Simulation summary

According to r2SCAN meta-GGA, Mg3Ni2In2 in R-3m has a cell volume per atom of 17.6 Å^3/atom. At the PET-OMat-S (machine-learned potential) level, MnFeCo6Ga4 in I4/mmm shows a cell volume per atom of 11.9 Å^3/atom. According to r2SCAN meta-GGA, Sc2Cu2Zn in P4/mbm has a cell volume per atom of 16.9 Å^3/atom. At the PET-OMat-S (machine-learned potential) level, Ba5ZnCd5 in Amm2 shows a cell volume per atom of 36.6 Å^3/atom. At the r2SCAN meta-GGA level, Ac2Cu2O2SeS in Imma shows a cell volume per atom of 18.8 Å^3/atom. According to SevenNet-l3i5 (machine-learned potential), Ag2Ga2SSe3 in C2 has a cell volume per atom of 24.9 Å^3/atom. At the DFT-LDA level, NbAg3 in Fm-3m shows a cell volume per atom of 16.4 Å^3/atom. According to DFT (PBEsol), La4PdPS2 in P2/m has a cell volume per atom of 25.7 Å^3/atom. At the HSE12s level, NbW2Pt2Si6 in Cm shows a cell volume per atom of 14.3 Å^3/atom. According to r2SCAN meta-GGA, Au2HgSiSTe2Se in Cm has a cell volume per atom of 27.6 Å^3/atom. At the r2SCAN meta-GGA level, MnCo3Fe6Ni6 in I4mm shows a cell volume per atom of 11.3 Å^3/atom. At the DFT (PBEsol) level, LaFeSi2 in Cmcm shows a cell volume per atom of 17.5 Å^3/atom. At the r2SCAN meta-GGA level, Ti4W in P21/m shows a cell volume per atom of 16.8 Å^3/atom. At the DFT (PBEsol) level, Ca6Ir6Al2Ga in Immm shows a cell volume per atom of 20.0 Å^3/atom. At the PET-OMAD-S+D3(BJ) (machine-learned potential) level, NbVO5 in P21/m shows a cell volume per atom of 11.5 Å^3/atom. At the HSEsol level, BaRuRhP2 in I-4m2 shows a cell volume per atom of 19.2 Å^3/atom. According to r2SCAN meta-GGA, NbVIr6 in P-6m2 has a cell volume per atom of 14.3 Å^3/atom. At the r2SCAN meta-GGA level, LaRhSi2 in P21/m shows a cell volume per atom of 19.1 Å^3/atom. According to r2SCAN meta-GGA, In2Al2P3Sb in Cm has a cell volume per atom of 24.9 Å^3/atom. At the DFT (PBEsol) level, Ba2La6Te5S3 in Imm2 shows a cell volume per atom of 31.4 Å^3/atom. At the PET-OMat-S (machine-learned potential) level, Co4Ni5Cu in Cm shows a cell volume per atom of 10.9 Å^3/atom. According to HSE06 hybrid DFT, Hf5Zr3N8O4 in Imm2 has a cell volume per atom of 17.4 Å^3/atom. At the HSE12 level, RbNa2Au3Bi2 in R-3m shows a cell volume per atom of 28.7 Å^3/atom. According to DFT (PBEsol), Ti5Rh4Pt in P4/mmm has a cell volume per atom of 14.6 Å^3/atom.